DFT results

The (101) face of Nb4VGa3 [No. 140] (4.4-Å-thick slab) was studied in BEEF-vdW, where its density of states within about 0.2 eV of the Fermi level equals 0.795 states/eV per atom.

Ni substituting for Au in Au2AgIn2Sn [P-4m2] (1 in 8) was studied in DFT-r2SCAN, where its density of states within about 0.4 eV of the Fermi level equals 0.366 states/eV per atom.

The (100) surface of NiGaO3 [R-3] (8.2 Å film) was studied in HSE03, where its largest spin moment on one atom equals 0.983 μB.

The (10-10) face of Hf3RhCo2Al3 [No. 189] (17.8-Å-thick slab) was studied in DFT (LDA), where its density of states within about 0.2 eV of the Fermi level equals 0.725 states/eV per atom.

Within DFT-HSE06, the (100) face of α-TeO2 [No. 92] (12.1-Å-thick slab) is found to have an electron affinity of 2.3 eV.

InTe [No. 225] was studied in MS1, where its density of states within about 0.4 eV of the Fermi level equals 0.432 states/eV per atom.

V3Te2 [No. 139] was studied in r2SCAN+D3(BJ), where its density of states within about 0.4 eV of the Fermi level equals 0.669 states/eV per atom.

The (100) face of MgCd2SSe2 [No. 71] (7.8-Å-thick slab) was studied in DFT-HSE06, where its calculated smallest direct gap equals 1.333 eV.

Within DFT-PBEsol, CsP2H3O6 [No. 2] is found to have a lattice constant a of 7.441 Å, a lattice constant b of 7.569 Å and a lattice constant c of 7.889 Å.

Within WC, BaCrNiAs2 [I-4m2] is found to have a density of states within about 0.4 eV of the Fermi level of 0.536 states/eV per atom, a spin polarisation near the Fermi level of 46.95 % and a largest spin moment on one atom of 2.233 μB.

Within DFT-r2SCAN, a P(Te) center in HgZn3S3Te [No. 156] (substituted fraction x = 1/4) (remark: doubtful: the moment doesn't fit the electron count, so bands are partly filled on this k-mesh) is found to have a net spin moment of the cell of 0.556 μB and a largest spin moment on one atom of 0.093 μB.

Cu2ZnGeTe4 [I-4] was studied in DFT-HSE06, where its calculated band gap equals 0.6 eV.

The (100) face of ScNi2Ge2 [No. 139] (5.8-Å-thick slab) was studied in DFT-r2SCAN, where its density of states within about 0.2 eV of the Fermi level equals 0.665 states/eV per atom.

BaCaBiBr [No. 166] was studied in DFT-PBEsol, where its bulk modulus equals 29 GPa.

Ge substituting for Si in Ir3NiSi2 [P-4m2] (1 in 8) was studied in DFT-PBEsol, where its substitution energy equals 1.3 eV.

Within OFR2, a neutral V(Ga) center (5-fold site) in SrZnGa2Sn [No. 44] (relative to the pure elements, supercell of 25 atoms) (remark: doubtful: it includes the strain energy of another functional's geometry) is found to have a formation energy of 1.1 eV.

Within DFT (LDA), the (100) face of K2HOBr [No. 11] (12.6-Å-thick slab) (remark: doubtful: it includes the strain energy of another functional's geometry) is found to have a surface energy of 0.3 J/m².

The (100) face of BaCu2Si [No. 59] (8.3-Å-thick slab) was studied in DFT-r2SCAN, where its surface energy equals 0.9 J/m².

A neutral V(Ir) center (site 1 of 4) in W2Ir9Pt [No. 123] (relative to the pure elements, supercell of 48 atoms) was studied in DFT-r2SCAN, where its formation energy equals 2.0 eV.

A neutral Ag-on-Ni antisite (site 3 of 3) in La2Ni4AgP3 [P-4m2] (30-atom cell) was studied in BEEF-vdW, where its density of states within about 0.4 eV of the Fermi level equals 0.542 states/eV per atom.

The (10-11) face of Ni3Ge2 [No. 166] (8.3-Å-thick slab) was studied in DFT-r2SCAN, where its work function equals 4.7 eV.

Mn2Fe9Co5 [No. 123] was studied in DFT-r2SCAN, where its lattice constant a equals 5.730 Å and its lattice constant c equals 5.701 Å.

Within DFT-HSE06, the (11-20) face of SrIn2N2 [No. 194] (3.5-Å-thick slab) is found to have a calculated band gap of 1.4 eV.

Ni4PdAlGa2 [P4/mmm] was studied in vdW-DF3-opt2, where its density of states within about 0.4 eV of the Fermi level equals 0.419 states/eV per atom.